Simulation summary

According to HSE06 hybrid DFT, interstitial O near the interfaces of the ZrO2/SiO2/Si(001) structure (within the amorphous SiO2 layer, 0.9 Å from its boundary with the upper (001) face of Si (interface 1), q = +1: bound to 2 Si, q = -2: bound to 2 Si) (remark: one site in one model; its rebonding leaves an atom further out short of a bond; the defect moves or rebonds away from this site; this method missed its lab check) has an a_iso (29Si, atom with the most spin, q = +1) of -148.5 MHz. At the HSE06 hybrid DFT level, an O vacancy with added H and Cl near the interface of SiO2 on Si(001) (model 2) (0.8 Å deep in Si, measured from interface 1) (remark: one site in one model; this method missed its lab check) shows an a_iso (29Si, atom with the most spin, q = +1) of -110.1 MHz. At the HSE06 hybrid DFT level, a regular Si-Si bond near the Si4O5N2/Si(001) interface with an S atom added (at a depth of 0.1 Å in amorphous Si4O5N2 from interface 2) (remark: one site in one model; the passivant doesn't stay bonded at the defect; this method missed its lab check) shows an a_iso (29Si, atom with the most spin, q = -1) of -357.9 MHz.